DFT results

With DFT-r2SCAN, we obtain for solute Zn atoms in Pd2Si (P-62m, #189) (element-rich limits at μi = μi(pure element) or where a vacancy formation energy reaches zero, other compounds neglected) (remark: this method missed its lab check) a Pd-rich equilibrium activation enthalpy of diffusion via V_Pd, with its most stable site as the zero of energy of 5.02 eV and an equilibrium activation energy for diffusion by the Pd vacancy mechanism, relative to its most stable site (Si-rich limit) of 1.54 eV.